Calculated properties

PBEsol predicts that a (1 1 0)-oriented NbO surface (space group Pm-3m) (9.9 Å thick film) has a surface energy of 2.7 J/m².
HSE12 gives a (1 1 1)-oriented Mg2RuH6 surface (space group Fm-3m) (3.8 Å thick film) (remark: doubtful: it includes the strain energy of another functional's geometry) a surface energy of 0.5 J/m².
r2SCAN gives a (0001)-oriented HfPd3 surface (space group R-3m) (4.6 Å thick film) a surface energy of 1.7 J/m².
TM predicts that a (11-20)-oriented La2SbSe surface (space group R-3m) (6.6 Å thick film) (remark: doubtful: it includes the strain energy of another functional's geometry) has a surface energy of 1.1 J/m².
vdW-DF-cx gives a (0 1 0)-oriented MgCd4Se5 surface (space group Cm) (6.4 Å thick film) (remark: doubtful: it includes the strain energy of another functional's geometry) a surface energy of 0.5 J/m².
r2SCAN+D3(BJ)-ATM predicts that a (1 0 0)-oriented MgCd4S3Te2 surface (space group I-4m2) (6.5 Å thick film) has a surface energy of 0.5 J/m².
PBEsol gives a (11-20)-oriented Mg4RhAu2Ag surface (space group R-3m) (6.8 Å thick film) a surface energy of 1.1 J/m².
HSE06 predicts that a (1 0 0)-oriented Ag8Sb surface (space group I4/mmm) (8.7 Å thick film) (remark: doubtful: it includes the strain energy of another functional's geometry) has a surface energy of 0.8 J/m².
MACE-MPA-0 (machine-learned potential) predicts that a (1 0 0)-oriented trirutile ZnTa2O6 surface (7.1 Å thick film) has a surface energy of 0.8 J/m².
PBEsol gives a (1 0 0)-oriented Nb6WRh surface (space group I4/mmm) (6.8 Å thick film) a surface energy of 2.6 J/m².
SOGGA gives the (100) surface of CoPtPdNi (space group I-4m2) (5.6 Å film) (remark: doubtful: it includes the strain energy of another functional's geometry) a surface energy of 2.5 J/m².
r2SCAN+SOC predicts that a (0 1 0)-oriented Lu2Pt surface (space group Pnma) (9.2 Å thick film) (remark: doubtful: it includes the strain energy of another functional's geometry) has a surface energy of 1.3 J/m².
HISS+SOC gives the (100) surface of Ca4BiTe2Br (space group I4/mmm) (15.7 Å film) (remark: doubtful: it includes the strain energy of another functional's geometry) a surface energy of 0.3 J/m².
rev-vdW-DF2 gives a (10-10)-oriented Sc3Ru2IrAl3 surface (space group P-62m) (11.7 Å thick film) (remark: doubtful: it includes the strain energy of another functional's geometry) a surface energy of 1.8 J/m².
r2SCAN+D3(BJ)-ATM gives a (10-10)-oriented Ca3PdIn3Sn2 surface (space group P-62m) (19.6 Å thick film) a surface energy of 0.9 J/m².
LDA predicts that a (10-10)-oriented Au5CuSn6 surface (space group P-31m) (19.3 Å thick film) has a surface energy of 1.0 J/m².
r2SCAN predicts that a (1 1 0)-oriented HfZrO4 surface (space group I41/amd) (3.6 Å thick film) has a surface energy of 1.1 J/m².
r2SCAN gives the (0001) surface of TaZn3 (space group P63/mmc) (15.5 Å film) a surface energy of 1.9 J/m².
HSE12s+SOC predicts that a (1 0 1)-oriented Zr4AuAs surface (space group P4/mcc) (8.4 Å thick film) (remark: doubtful: it includes the strain energy of another functional's geometry) has a surface energy of 1.7 J/m².
r2SCAN+D4 gives the (001) surface of LaSbO4 (space group C2/c) (6.1 Å film) a surface energy of 1.3 J/m².
PET-OMat-S (machine-learned potential) gives the (110) surface of Sc3ZnAl2 (space group P4/mmm) (7.0 Å film) (remark: doubtful: the cells may differ in a second way, such as a distortion that only some of them made, so their differences needn't come from the stated change) a surface energy of 1.3 J/m².
r2SCAN gives a (11-20)-oriented BaBi2O6 surface (space group P-31m) (11.2 Å thick film) a surface energy of 0.9 J/m².
optB86b-vdW gives a (10-10)-oriented Sc3RuPt2 surface (space group P-3m1) (15.8 Å thick film) (remark: doubtful: it includes the strain energy of another functional's geometry) a surface energy of 1.8 J/m².
PBEsol gives a (1 1 0)-oriented rock-salt RaO surface (16.0 Å thick film) a surface energy of 0.6 J/m².